| Compound | Symmetry | Case | Method | Remark | Result |
|---|---|---|---|---|---|
| EuGeN2 | No. 156 | - | SCAN | doubtful | near-Fermi-level density of states (DOS, window half-width ≈ 0.2 eV) 0.804 states/eV per atom; spin polarization P close to the Fermi level 90.00 % |
| Sr2HfNbO6 | No. 123 | - | r²SCAN+rVV10 | - | near-Fermi-level density of states (DOS, window half-width ≈ 0.2 eV) 0.249 states/eV per atom |
| EuLi2Ag3 | No. 65 | - | DFT (PBEsol) | - | volume per atom 19.5 Å^3/atom |
| CdTe | No. 119 | on the lattice of MnTe | DFT (PBEsol) | - | average nearest-neighbour interatomic distance 2.660 Å; ⟨d⟩ from the Cd site to its 4 NNs 2.660 Å |